1. O vacancy with 2 N in place of 2 O beside it near the interface of SiO2 on the polar faces of GaN, amorphous SiO2 on GaN(0001) (Ga face), interface no. 1, 0.7 Å from the interface into the SiO2: HSE06 (remark: one site in one model; the defect moves or rebonds away from this site; includes a wider rearrangement of the stack; not checked against measurements) passivation reaction energy (negative if exothermic) exchanging atoms with N2 molecules and O2 molecules (Fermi level at mid-gap of GaN) 7.51 eV